Calculated properties

We ran r²SCAN on orthorhombic CaLaPtAg (space group Amm2, orthorhombic) and found that its elastic stiffness C44 is 18.8 GPa, its elastic stiffness C55 is 27.2 GPa and its elastic stiffness C66 is 28.0 GPa. We ran r²SCAN on KRh2P2 (space group I4/mmm) and found that its elastic stiffness C11 is 162 GPa, its elastic stiffness C12 is 76.4 GPa, its elastic stiffness C13 is 24.5 GPa, its elastic stiffness C33 is 59.8 GPa, its elastic stiffness C44 is 18.8 GPa and its elastic stiffness C66 is 102 GPa. We ran r2SCAN+U on rhombohedral BaNi(SeO4)2 (space group R-3, rhombohedral) and found that its elastic stiffness C15 is -0.8 GPa. When Eu2Cu(SO4)2(TeO3)2 (space group P-1) is calculated with r²SCAN, the elastic stiffness C45 is 7.0 GPa, the elastic stiffness C46 is -6.0 GPa and the elastic stiffness C56 is 0.3 GPa. When monoclinic Sr8Fe2Ru2O13 (space group C2/m, monoclinic) is calculated with r2SCAN+U, the elastic stiffness C11 is 139 GPa, the elastic stiffness C12 is 69.7 GPa, the elastic stiffness C13 is 53.1 GPa, the elastic stiffness C22 is 221 GPa, the elastic stiffness C23 is 93.9 GPa and the elastic stiffness C33 is 212 GPa. We ran r²SCAN on orthorhombic Y2PtB10 (space group Pbam, orthorhombic) and found that its elastic stiffness C44 is 73.5 GPa, its elastic stiffness C55 is 77.5 GPa and its elastic stiffness C66 is 203 GPa. When orthorhombic CH5FO4PSc (space group P2_12_12_1, orthorhombic) is calculated with r2SCAN+rVV10, the elastic stiffness C44 is 43.8 GPa, the elastic stiffness C55 is 23.7 GPa and the elastic stiffness C66 is 26.6 GPa. When Ti2NiAs (space group P21/m) is calculated with r²SCAN, the elastic stiffness C11 is 301 GPa, the elastic stiffness C12 is 107 GPa, the elastic stiffness C13 is 95.0 GPa, the elastic stiffness C22 is 251 GPa, the elastic stiffness C23 is 136 GPa and the elastic stiffness C33 is 213 GPa. We ran r²SCAN on monoclinic MnNi4Sb (space group C2/m, monoclinic) and found that its elastic stiffness C44 is 91.5 GPa, its elastic stiffness C55 is 61.6 GPa, its elastic stiffness C66 is 90.7 GPa, its elastic stiffness C15 is 29.4 GPa, its elastic stiffness C25 is -1.9 GPa and its elastic stiffness C35 is -9.7 GPa. We ran r²SCAN on monoclinic Gd2Zr2O7 (space group C2/m, monoclinic) and found that its elastic stiffness C46 is 19.8 GPa. When Ca3Ru2Ge4 (space group C2/m) is calculated with r²SCAN, the elastic stiffness C44 is 32.4 GPa, the elastic stiffness C55 is 45.6 GPa, the elastic stiffness C66 is 48.6 GPa, the elastic stiffness C15 is 12.7 GPa, the elastic stiffness C25 is -11.4 GPa and the elastic stiffness C35 is -19.1 GPa. We ran r²SCAN on orthorhombic LaSc2Ga4 (space group Immm, orthorhombic) and found that its elastic stiffness C44 is 43.8 GPa, its elastic stiffness C55 is 56.0 GPa and its elastic stiffness C66 is 61.5 GPa. When hexagonal Sc4GaSnC2 (space group P-6m2, hexagonal) is calculated with r²SCAN, the elastic stiffness C11 is 202 GPa, the elastic stiffness C12 is 61.2 GPa, the elastic stiffness C13 is 35.5 GPa, the elastic stiffness C33 is 215 GPa and the elastic stiffness C44 is 58.5 GPa. We ran r²SCAN on cubic CuSn2S4 (space group Fd-3m, cubic) and found that its elastic stiffness C11 is 94.8 GPa, its elastic stiffness C12 is 64.2 GPa and its elastic stiffness C44 is 31.6 GPa. We ran r²SCAN on PdBiAs2 (space group C2/m) and found that its elastic stiffness C46 is -6.9 GPa. We ran r²SCAN on CaZn4Ge2 (space group P2/m) and found that its elastic stiffness C11 is 156 GPa, its elastic stiffness C12 is 17.8 GPa, its elastic stiffness C13 is 44.2 GPa, its elastic stiffness C22 is 148 GPa, its elastic stiffness C23 is 41.2 GPa and its elastic stiffness C33 is 139 GPa. We ran r²SCAN on rhombohedral CoIr4 (space group R-3m, rhombohedral) and found that its elastic stiffness C11 is 666 GPa, its elastic stiffness C12 is 199 GPa, its elastic stiffness C13 is 166 GPa, its elastic stiffness C33 is 637 GPa, its elastic stiffness C44 is 169 GPa and its elastic stiffness C14 is -41.7 GPa. We ran r²SCAN on monoclinic BaTe3O8 (space group C2/c, monoclinic) and found that its elastic stiffness C11 is 58.1 GPa, its elastic stiffness C12 is 18.5 GPa, its elastic stiffness C13 is 20.8 GPa, its elastic stiffness C22 is 49.1 GPa, its elastic stiffness C23 is 30.2 GPa and its elastic stiffness C33 is 143 GPa. When rhombohedral Mg2Ir3Sn2 (space group R-3m, rhombohedral) is calculated with r²SCAN, the elastic stiffness C11 is 278 GPa, the elastic stiffness C12 is 138 GPa, the elastic stiffness C13 is 75.2 GPa, the elastic stiffness C33 is 190 GPa, the elastic stiffness C44 is 51.7 GPa and the elastic stiffness C14 is 14.8 GPa. When triclinic FeTeBr7 (space group P1, triclinic) is calculated with r2SCAN+U+rVV10, the elastic stiffness C11 is 21.3 GPa, the elastic stiffness C12 is 8.5 GPa, the elastic stiffness C13 is 7.3 GPa, the elastic stiffness C22 is 20.9 GPa, the elastic stiffness C23 is 7.1 GPa and the elastic stiffness C33 is 21.1 GPa. We ran r2SCAN+rVV10 on monoclinic BiAsO3 (space group P2_1/c, monoclinic) and found that its elastic stiffness C46 is -7.3 GPa. We ran r²SCAN on monoclinic Pr5Ru2O12 (space group C2/m, monoclinic) and found that its elastic stiffness C11 is 273 GPa, its elastic stiffness C12 is 99.2 GPa, its elastic stiffness C13 is 112 GPa, its elastic stiffness C22 is 246 GPa, its elastic stiffness C23 is 101 GPa and its elastic stiffness C33 is 226 GPa. When orthorhombic Ca3Zn9In2 (space group Immm, orthorhombic) is calculated with r²SCAN, the elastic stiffness C44 is 38.5 GPa, the elastic stiffness C55 is 26.7 GPa and the elastic stiffness C66 is 40.3 GPa. We ran r²SCAN on orthorhombic Sr2Cu2Sn (space group Immm, orthorhombic) and found that its elastic stiffness C11 is 90.9 GPa, its elastic stiffness C12 is 31.4 GPa, its elastic stiffness C13 is 31.5 GPa, its elastic stiffness C22 is 70.7 GPa, its elastic stiffness C23 is 35.6 GPa and its elastic stiffness C33 is 72.6 GPa.